DFT results

Q: What does optB86b-vdW on r2SCAN geometries give for Be diffusing interstitially in Ti (titanium) (P63/mmc) (remark: not checked against measurements)?
A: The highest saddle-point energy along the Be diffusion path relative to bulk Be is 2.11 eV.

Q: What does RPBE on r2SCAN geometries give for Pd diffusing interstitially in ZrB2 (zirconium diboride) (P6/mmm) (remark: not checked against measurements; may not be converged with the cell's size)?
A: The highest saddle-point energy along the Pd diffusion path relative to bulk Pd is 10.73 eV.